Calculated properties

[optB88-vdW] SrMg6La5, slab cut parallel to the (001) plane, approx. thickness: 8 Å, orientation: {110} (parent cubic basis): calculated band gap = 0.00 eV
[r²SCAN+rVV10] Y2IrSi2 in C2/m, Ni-for-Si substitution (Ni_Si) (next to 1 Ir, 1 Si and 7 Y), site fraction 1/12 (remark: doubtful: the average over energy may be far from the value at the Fermi level itself, and can even change the other way): density of states within about 0.4 eV of the Fermi energy = 0.541 states/eV per atom
[HISS] Ba2HfSe4 in I4/mmm, (100) surface plane, 5.1 Å slab: calculated band gap = 2.78 eV
[DFT-HSE06] Fe2Al in P-3m1, (0001) surface plane, 12.7 Å slab (remark: doubtful): E_vac − E_F = 3.95 eV